Calculations on monoclinic BiCo2Sc8 in C2/m, monoclinic with r2SCAN meta-GGA yield a dNN(Sc–Co) of 2.54 Å and a dNN(Sc–Bi) of 3.13 Å.
With r²SCAN+U+rVV10, we obtain for trigonal AlCl6InV in P-31c, trigonal a dNN(Al–Cl) of 2.33 Å, a dNN(V–Cl) of 2.48 Å and a dNN(In–Cl) of 3.14 Å.
Calculations on orthorhombic AlPd2Ti3 in Cmmm, orthorhombic with r2SCAN meta-GGA yield a dNN(Pd–Al) of 2.74 Å and a first-neighbor distance r(Ti–Ti) of 2.74 Å.
With r2SCAN meta-GGA, we obtain for monoclinic As2MgNi3 in C2/m, monoclinic a dNN(Ni–As) of 2.29 Å and a dNN(Mg–Ni) of 2.75 Å.